Formula & Symmetry & System & Theory & Result \\
\hline
TlCuZrS$_3$ (thallium copper zirconium sulfide) & Cmcm & - & PET-OMat-S (machine-learned potential) & heat of formation -1.02 eV/atom \\
Tl$_4$Ga$_4$S$_3$Se$_5$ & P3m1 & +2% equibiaxial strain in (0001), other strain components zero & PET-MAD-S 1.6+D3(BJ) (machine-learned potential) & E(ε) − E(0) 6.178 meV per atom; average in-plane stress (σ$_{xx}$ + σ$_{yy}$)/2 (tensile > 0) 1.796 GPa \\
In$_4$O$_4$SeS & P$\bar{6}$m2 & (0001) in-plane biaxial strain of -1% & DFT-PBEsol & cell volume per atom 15.0 A^3/atom \\
intermetallic TaTiRu$_3$Co$_3$ & P4mm & - & MACE-MPA-0 (machine-learned potential) & cell volume per atom 13.3 A^3/atom \\